Ag2FeGaO4 in P-3m1, #164 by r2SCAN+U -> mean combined spin moment of each Fe atom and the polarization it induces 5 μB
Ba2CoRhO6 in I4/mmm, #139 by r2SCAN -> mean combined spin moment of each Co atom and the polarization it induces 5.98 μB
CuZnSi2O6 in C2/c by r2SCAN+U -> mean combined spin moment of each Cu atom and the polarization it induces 1 μB
double perovskite La2CoPtO6 by r2SCAN+U -> mean combined spin moment of each Co atom and the polarization it induces 3 μB
PbFe3(PO4)(SO4)(OH)6 in R3m by r2SCAN+U -> mean combined spin moment of each Fe atom and the polarization it induces 5 μB
RbAcCuO3 in C2/m, #12 by r2SCAN -> mean combined spin moment of each Cu atom and the polarization it induces 0.55 μB
TlWH2Cl8 in P-1, #2 by r2SCAN+U+rVV10 -> mean combined spin moment of each W atom and the polarization it induces 1 μB
Na2Cr2SbS6 in C2/m by r2SCAN -> mean combined spin moment of each Cr atom and the polarization it induces 2.5 μB
MnAu2Cl8 in C2/c, #15 by r2SCAN+U+rVV10 -> mean combined spin moment of each Mn atom and the polarization it induces 5 μB
La3Tl in Pm-3m by r2SCAN -> mean combined spin moment of each La atom and the polarization it induces 0.38 μB
YMnW2O8 in P-1, #2 by r2SCAN -> mean combined spin moment of each Mn atom and the polarization it induces 4.83 μB
Ni2PdO4 in Cmmm, #65 by r2SCAN -> mean combined spin moment of each Ni atom and the polarization it induces 1.85 μB
Mn(C3H6O)2(SCN)2 in P-1, #2 by r2SCAN+rVV10 -> mean combined spin moment of each Mn atom and the polarization it induces 5 μB
MgCoSn in P4/nmm, #129 by r2SCAN -> mean combined spin moment of each Co atom and the polarization it induces 1.01 μB
KCoScCl6 in C2, #5 by r2SCAN+U+rVV10 -> mean combined spin moment of each Co atom and the polarization it induces 3 μB
Ti2VO2(PO4)2 in P2_1/c, #14 by r2SCAN+U -> mean combined spin moment of each V atom and the polarization it induces 3 μB